Simulation summary

Compound	Space group	Theory	Elastic constant C$_{44}$ [GPa]	Highest zone-center phonon frequency of the computed cell [1/cm]	Poisson's ratio (Voigt–Reuss–Hill average)	Longitudinal acoustic velocity (polycrystalline average) [km/s]	Polycrystalline transverse sound velocity [km/s]	Debye temperature (elastic) [K]
BeAg2SnTe4	I-4	PET-OMat-S (machine-learned potential)	22.49	415.0	0.322	3.325	1.703	180.9